First-principles data

low-density a-InGaZnO4 (ρ = 5.53 g/cm³), O atom (bonded to 4 Zn; 3.17 Å from the defect) at an O vacancy holding two H (charge +2; as one H on metal and a hydroxyl; the missing O was bonded to 4 In; nearest metals In at 2.3 Å, In at 2.3 Å, In at 2.3 Å, In at 2.6 Å and Ga at 3.6 Å)
functional: DFT-r2SCAN
remark: not checked against measurements; a learned potential made the glass; without the cell's charged background, about 0.2 eV higher per unit of positive charge; with the core hole its sign may differ
initial-state oxygen 1s core-electron binding energy minus its mean value in the film without defects: -0.10 eV
O 1s binding energy shift without final-state effects, relative to the same atom in the absence of the defect: 0.01 eV